At the r²SCAN shifted to the HSE06 gap+SOC level, TlBi(SeO4)2 [R-3] shows a direct optical absorption onset E_onset at 1 μm⁻¹ of 4.10 eV, a calculated energy difference ΔE (absorption onset minus band gap) of 0.01 eV, a direct optical absorption onset E_onset at 10 μm⁻¹ of 4.38 eV, a direct absorption coefficient at 589 nm of 0.00 per μm and a theoretical maximum power conversion efficiency of a 0.5 μm thick solar cell from direct absorption of 0.0 %.